Computed values

the reaction MoCl5* → MoCl4* + Cl* on Mo(321) precovered with 7.2 CH3 per nm², 1.11 nm² cell
functional: r2SCAN+rVV10//rev-vdW-DF2
remark: the same calculation in rev-vdW-DF2 missed its lab check on clean surfaces' barriers; the layer rearranges into a higher form than its reference, and a lower one may exist; the search may have missed a lower arrangement of the layer; the clean surface's value is doubtful
transition-state energy relative to that on the clean surface, both referenced to the gas phase: 4.90 eV

alpha-Al2O3 in R-3c, #167, La-for-Al substitution, lowest-energy structure taken separately for each charge
functional: DD-r2SCAN
remark: the supercell may bias an open shell's anisotropy; not checked against measurements
change in formation energy per unit tensile biaxial strain in the (001) plane for charge state +1 with the Fermi level at the valence band maximum: -529 meV/%
dE_f/dε for uniaxial stress ∥ [100] (ε > 0 in tension, q = +1, EF = E_VBM, min. over orientations): -224 meV/%
upper limit over orientations of the formation energy vs. tensile strain slope, uniaxial stress along [100], charge +1, Fermi energy at the valence band edge: -160 meV/%

cleavage of Si2H6* to 2 SiH3* on Si-terminated tetragonal MoSi2(112) at 5.6 nm⁻² I precoverage, A = 1.24 nm²
functional: optB88-vdW//rev-vdW-DF2
remark: not checked against measurements; the surface itself rearranges; the search may have missed a lower arrangement of the layer
energy of reaction with all species adsorbed separately: 0.26 eV

amorphous multicomponent oxide with In, Ga and Zn cations in a mole ratio of 3:2:1, Ga atom (bonded to 4 O; 3.55 Å from the defect) at an O vacancy holding one H (charge -1; as H on metal; the missing O was bonded to 1 In and 2 Ga; nearest metals Ga at 1.8 Å, In at 2.4 Å, Ga at 2.8 Å, In at 3.4 Å and Ga at 3.5 Å)
functional: LAK on r2SCAN geometries
remark: such values missed their lab check; a learned potential made the glass; it may ionize in a larger cell; metals trap two of the electrons, and in HSE06 such forms are almost never as stable as charge +1
C_Q(⁷¹Ga): 17.8 MHz

Zn2SnO4 (P4122) with Ce on 25% of the Sn sites (3.1×10²¹ cm⁻³), periodic array of neutral dopants, at the undoped r2SCAN lattice, no spin-orbit coupling
functional: TASK on r2SCAN geometries
remark: not checked against measurements
calculated mean energy of the lowest impurity band in the gap above the valence band edge: 2.50 eV
calculated impurity band bottom of the lowest in-gap band, above the VBM: 2.49 eV
calculated EIB,top − E_VBM for the lowest in-gap impurity band: 2.51 eV
fractional occupation of the lowest impurity band within the gap: 0.0 %
PDOS weight on Ce of the lowest in-gap impurity state: 99 %
projection onto Ce's neighbours of the lowest-lying in-gap impurity band: 0.0 %

amorphous gallium-zinc oxide (1:1 Ga:Zn), O atom (bonded to 1 Ga and 3 Zn; 3.41 Å from the defect) at interstitial H (charge -1; as H on metal; nearest metals Zn at 1.7 Å, Zn at 1.7 Å, Zn at 3.2 Å, Ga at 3.3 Å and Ga at 3.3 Å)
functional: r2SCAN
remark: not checked against measurements; a learned potential made the glass; usually not the lowest form at this charge; without the cell's charged background, about 0.2 eV higher per unit of positive charge; with the core hole its sign may differ
initial-state ΔBE(O 1s) vs. the O mean in the defect-free film: -0.17 eV
initial-state oxygen 1s core-electron binding energy minus that of the same atom without the defect: -0.35 eV

zircon-type HfSiO4, K-for-Si substitution
functional: G0W0@r2SCAN + r2SCAN relaxation energies
remark: the host's gap may be too narrow; the carriers probably lie mostly on the host's atoms; not converged with the cell's size; not checked against measurements
(3+/2+) defect level above the top of the valence band: 1.53 eV
(2+/1+) defect level above the top of the valence band: 1.41 eV

hydroxylated β-Ga2O3(010), with 5.8 terminal OH and 5.8 bridging OH per nm², adsorbed product of the step OH* + EtOH → OEt* + H2O, coverage 0.73 per nm²
functional: r2SCAN on r2SCAN+rVV10 geometries
remark: the product may have lower forms
vacuum-level shift upon adsorption (vs. the adsorbate-free surface): -0.15 eV

near-interface Ge dangling bond (back bonds: 2 Ge, 1 O) in GeO2 on Ge(001), 0.9 Å into the Ge from interface 1, total charge 0, reaction: Ge-H + NH3 → Ge-NH2 + H2
functional: HISS
remark: one path at one site in one model; the bonds that change differ from those named; an end point may not be fully relaxed; may include a change elsewhere in the stack; more than one step, with one saddle converged; not checked against measurements
transition-state energy relative to the isolated neutral passivated site and gas-phase NH3: 2.37 eV

monoclinic HfO2 in P21/c, #14, Ca-Zr pair (Ca_Hf–Zr_Hf), charge -1, spin 1/2, about C1 symmetry, nucleus: Hf with 7 O at 2.03 to 2.27 Å, 3.99 Å from the atom with the most spin
functional: r2SCAN on HSE06 geometries
remark: this charge is never the stable one
spin-up minus spin-down electron count in the atom's Voronoi cell: 0.006 electrons

gaseous La(OAc)3, name: tris(acetato)lanthanum
functional: ωB97X-D3(BJ)
zero-point energy correction: 4.170 eV

a-SiO2 (4.1 OH/nm²), band of the bend of CH bonded to two C and Hf (mixed with the C-C stretch of CH bonded to two C and Hf; the 4th highest in wavenumber of 6 such; 2 modes per cell) at the reacting site before the step O-H* + (O)2Hf(C5H5)(NMe2)* → (O)3Hf(C5H5)* + HNMe2 (earlier: HfCp(NMe2)3 binds at O-H and loses NMe2 as HNMe2, then the grafted group loses NMe2 as HNMe2 to another O-H), simulation cell of 1.5 nm²
functional: r2SCAN+rVV10
remark: not checked against measurements; one small patch, and a learned potential made the glass
surface-normal component of the infrared intensity per cell: 52 km/mol

rock-salt CaO with 1 Ba for Ca in 16 formula units, stress-free, space group Im-3m
functional: r2SCAN+rVV10
remark: not checked against measurements
Ba effective coordination number: 6
maximum barium offset with respect to its site in the ideal structure: 0.00 Å
maximum oxygen offset with respect to its site in the ideal structure: 0.14 Å

pristine (0001) facet of Co, ordered monolayer of the phosphonic acid C12H24F3O3P (R-PO(OH)2 → RPO3H* + ½ H2, R = 12,12,12-trifluorododecyl), Γ = 3.17 molecules nm⁻², 1/cell
functional: BEEF-vdW on rev-vdW-DF2 geometries
remark: not checked against measurements
per-molecule reaction energy ΔEr (from the uncoated surface and gaseous reactant, ΔEr < 0 favorable): -1.68 eV
Φ_bare: 5.13 eV

HCHO* → CH2* + O* on Ir(111) precovered with 7.8 CO/nm², A = 1.03 nm²
functional: harmonic transition-state theory on RPBE//rev-vdW-DF2
remark: the layer rearranges into a higher form than its reference, and a lower one may exist
lg(k_rev/s⁻¹) at 300 °C, site-normalised, unit coverages: 5.0
log10 of the reactive sticking coefficient at 300 °C, neglecting site blocking by the layer: -18.8

otherwise H-covered Ge(001)-2×1, reaction CH3* + H* → CH4(g) (recombinative desorption) at facing atoms of two dimer rows (Ge-CH3 and Sn-H), 2.56 nm² cell
functional: r2SCAN+rVV10
remark: this method missed its lab check on barriers
activation energy: 2.01 eV
reverse barrier from the adsorbed products: 1.16 eV

bare TiN(100), B atom (in B2H5; bonded to 4 H and B) of the adsorbed product of the step B2H6 → H* + B2H5* (B2H6 dissociates at its B-H bond), coverage 0.86 per nm²
functional: r2SCAN ΔSCF on r2SCAN+rVV10 geometries
remark: its lab check passed, but had no case like this; the product may have lower forms
B 1s binding energy (referenced to the Fermi level, calibrated to one measured line): 189.74 eV

(110) face of In0.5Ga0.5As with no preadsorbed species, etch step *InF + HF(g) → *InF-F + H (on 1 As) (HF splitting its H-F bond; once the site has reacted with 1 HF), in-plane cell area of 1.46 nm²
functional: r2SCAN+rVV10
remark: the alloy is an ordered stand-in; the saddle covers only a later part of the step
zero-point contribution to the activation barrier measured from the adsorbed reactant: -0.13 eV
ΔE_ZPE of the transition state vs. separated reactants: -0.08 eV

near-interface Si dangling bond with three C back-bonds at SiO2 on both polar faces of 4H-SiC, in model 3, 0.6 Å into the 4H-SiC from interface 1, the Si face, (0001), of 4H-SiC against SiO2, total charge -1, reaction: Si-H + H in a bond of the channel → bare Si + H2
functional: HSE06
remark: one path at one site in one model; the bonds that change differ from those named; this method missed its lab check
energy of the initial state relative to the neutral dangling bond alone, H2 in the gas and an electron at the conduction edge of 4H-SiC: -0.98 eV
energy of the transition state relative to the neutral dangling bond alone, H2 in the gas and an electron at the conduction edge of 4H-SiC: 0.62 eV
energy of the final state relative to the neutral dangling bond alone, H2 in the gas and an electron at the conduction edge of 4H-SiC: -0.31 eV

La/H co-substituted tetragonal Hf0.5Zr0.5O2 of space group P42/nmc, with La on 3.12% of cation sites and H on 1.56% of anion sites, fully relaxed Zr16Hf15LaO63H supercell, one special quasi-random structure
functional: LDA
remark: the same calculation in r2SCAN+rVV10 missed its lab check
relative energy (polar Pca2_1 phase = 0): 41.1 meV per formula unit

reaction CH3CH(CH3)OH* → CH3C(CH3)OH* + H* on Rh(111) precovered with 1.3 hfac per nm², 1.57 nm² cell, hfac: hexafluoroacetylacetonate
functional: rev-vdW-DF2
TS C···H distance (bond cleavage): 1.72 Å
transition-state imaginary-mode wavenumber with immobile slab atoms, sign dropped: 820 cm^-1
transition-state net Bader charge of the adsorbate: 0.20 e
ZPVE correction to the forward barrier height: -0.20 eV

AlN, Pd-for-Al substitution, charge state -3, free-carrier scattering neglected, defect concentration 1 × 10²⁰ cm⁻³
functional: PBEsol (partly with r2SCAN force constants) + T-matrix and Boltzmann transport
remark: the same calculation in r2SCAN missed its lab check on dopants that give free carriers; from a small supercell, whose images affect the defect strongly; rough, as an atom is too loosely held to be harmonic
avg. phonon-defect scattering rate (ΔM only, f = 2 THz): 1.6 ns⁻¹
avg. phonon-defect scattering rate (ΔM only, f = 3 THz): 14 ns⁻¹
avg. phonon-defect scattering rate (ΔM only, f = 4 THz): 120 ns⁻¹
avg. phonon-defect scattering rate (ΔM only, f = 6 THz): 120 ns⁻¹
avg. phonon-defect scattering rate (ΔM only, f = 8 THz): 65 ns⁻¹
avg. phonon-defect scattering rate (ΔM only, f = 12 THz): 62 ns⁻¹

F on O's site in amorphous In-Ga oxide (In:Ga = 1:1), at an O site originally bonded to Ga at 1.88 Å, Ga at 1.93 Å, In at 2.17 Å
functional: r2SCAN
remark: a learned potential made the glass; not checked against measurements; one site in one model; includes a lasting rearrangement of the glass
Fermi level, counted upwards from the conduction band minimum, at which the ion takes two electrons and parts into a neutral O vacancy and a distant ion (charge +1): 1.00 eV

the gas-phase ligand exchange RuHF4 + BH3 → RuH2F3 + BH2F
functional: PW6B95-D3(BJ)//ωB97X-D3(BJ) (ωB97X-V for some structures)
remark: not checked against measurements; a lower saddle may exist
quartet-path TS enthalpy at 298 K, elementary step 2 of 2, from separated reactants: -40.4 kJ/mol

the reaction Cu(hfac)2* + H* → Cu(hfac)* + Hhfac* on Al-terminated θ-CuAl2(001) precovered with 10.9 H per nm², 1.83 nm² cell, Hhfac: hexafluoroacetylacetone (enol), hfac: hexafluoroacetylacetonate
functional: r2SCAN+rVV10//rev-vdW-DF2
remark: the same calculation in rev-vdW-DF2 missed its lab check on clean surfaces' barriers; the surface itself rearranges; the layer rearranges into a higher form than its reference, and a lower one may exist; only an estimate, as no saddle converged; the clean surface's cell may differ in width; it binds differently on the clean surface
transition-state energy relative to that on the clean surface, both referenced to the gas phase: 1.27 eV

SiH2I2* → SiH2I* + I* on Mo3Si(110), Si-terminated, 3.7 N(CH3)2 nm⁻² precoverage, A = 1.35 nm²
functional: r2SCAN+rVV10//rev-vdW-DF2
remark: the same calculation in rev-vdW-DF2 missed its lab check on clean surfaces' barriers; the layer rearranges into a higher form than its reference, and a lower one may exist; the search may have missed a lower arrangement of the layer; any barrier to entering the layer is left out
transition-state energy relative to the gas-phase reactant: -1.42 eV

V_O–2H complex near the o-Hf0.5Zr0.5O2(100)/a-SiO2 interface, 5.7 Å from interface 1 on the amorphous SiO2 side
functional: HSE06
remark: one site in one model; the passivant doesn't stay bonded at the defect
net magnetic moment (spin only) in charge state +3: 1 μ_B
highest Hirshfeld atomic spin density, on Si, q = +3: 0.68 μ_B

reaction of GaF2(H2O)–OGa(OH)2(H2O) (model compound for Ga2O3) with HF and the H3O⁺ ion that cleaves the Ga–O linkage in water, 3 extra explicit H2O, [preassociated etchant] = 1 M, via initial coordination of the entering group to the metal
functional: PBE0-D3(BJ)/SMD//B3LYP-D4
remark: this method missed its lab check; includes the metal's uptake of water; the metal may hold too few waters; forms with a further bridge, which can be much lower, were left out
ΔGRC relative to isolated reactants (T = 25 °C): -34.9 kJ/mol
free energy of TS1 (Ga–F formation with H transfer) relative to the isolated reactants at 25 °C: -31.3 kJ/mol
relative Gibbs energy of intermediate 1 (bond intact, new group other than H2O on the metal center, 25 °C, separated reactants = 0): -49.0 kJ/mol
free energy of the hydrogen-transfer transition state TS2 with respect to the isolated reactants at 25 °C: -16.0 kJ/mol
G_rel of intermediate 2 after coordination of a new non-water ligand to the metal and before bond cleavage (25 °C, reference: separated reactants): -18.2 kJ/mol
Gibbs free energy of TS3 (Ga-O bond cleavage and H transfer) relative to the separated reactants at 25 °C: -6.1 kJ/mol

ZrO2(-111) (monoclinic, clean surface), C atom (bonded to O and Co, and to O of the surface) of intact adsorbed dicobalt hexacarbonyl tert-butylacetylene, adsorbed at an areal density of 0.75/nm²
functional: r2SCAN ΔSCF on r2SCAN+rVV10 geometries
remark: not checked against measurements; at best metastable, as a reacted form is lower; less sure, as electrons probably drifted into a level that the hole pulls down
core-level C 1s binding-energy shift (relative to C bonded to O and Co in gaseous CCTBA, a mean over 6 such atoms): -1.18 eV
final-state (screening) part of the C 1s shift (relative to C bonded to O and Co in gaseous CCTBA, a mean over 6 such atoms): -1.35 eV

Mo2C in Pbcn, #60, Sn diffusion by exchange with a vacancy, on the Mo site, paired with a V_Mo, axes a < c < b, rich limits from the pure elements or spontaneous vacancy formation, competing phases ignored
functional: optB86b-vdW on r2SCAN geometries
remark: the same calculation in r2SCAN missed its lab check; diffusion in real samples may be far faster
activation energy of diffusion with equilibrium vacancies, Mo-rich: 5.16 eV
activation energy of diffusion with equilibrium vacancies, C-rich: 4.88 eV

GaN:Mg,Sn (12.5 and 12.5 cat%, respectively), layered hexagonal structure with the layers fixed flat, fully relaxed Ga36Mg6Sn6N48 supercell, one special quasi-random structure
functional: r2SCAN+rVV10
effective coordination number of nitrogen: 3.7
mean bond distance of N to its bonded neighbours: 1.986 Å

cubic Y2O3 in Ia-3, #206, Zr-Zr pair (Zr_Y–Zr_Y), lowest-energy structure taken separately for each charge
functional: HSE06
remark: the supercell may bias an open shell's anisotropy; its two charges lie on unlike sites or axes; not checked against measurements
CTL (0/-1) referenced to the valence band edge, cell volume changed hydrostatically by -1.5%: 5.488 eV
CTL (0/-1) referenced to the valence band edge, cell volume changed hydrostatically by +1.5%: 5.381 eV
ε(0/-1) − E_VBM at -2% (001) biaxial strain, lowest-energy orientation: 5.490 eV
ε(0/-1) − E_VBM at +2% (001) biaxial strain, lowest-energy orientation: 5.334 eV
defect level E(0/-1) − Ev in the most stable orientation, uniaxially stressed along [110] to -1% strain: 5.440 eV
defect level E(0/-1) − Ev in the most stable orientation, uniaxially stressed along [110] to +1% strain: 5.399 eV